Simulation summary

[HSE06] missing O atom with F added, near the boundary of amorphous Al2O3 on amorphous InGaZnO4, 2.4 Å into the amorphous InGaZnO4 from interface 1 (remark: one site in one model; a nearby site is lower; a lower state of another sort isn't counted; a lower structure may be missing; includes a wider rearrangement of the stack; not checked against measurements): Eb (positive if bound) vs. interstitial F 6.3 Å into amorphous InGaZnO4, EF at the conduction band minimum of amorphous InGaZnO4 = 2.12 eV